DFT results

According to HSE06, an oxygen vacancy near the a-Al2O3/β-Ga2O3(-201) interface (5.4 Å into the amorphous Al2O3 from interface 2, at a site bonded to 3 Al) (remark: one site in one model; a metastable level; not converged with the cell's size; this method missed its lab check) has an E(+1/0) − EV(β-Ga2O3) of 3.81 eV, a transition level below conduction band of β-Ga2O3 (+1/0) of 0.39 eV, an Et − Ev (+1/0), a-Al2O3 of 3.09 eV and an energy from the +1/0 transition level up to the amorphous Al2O3 CBM of 2.35 eV.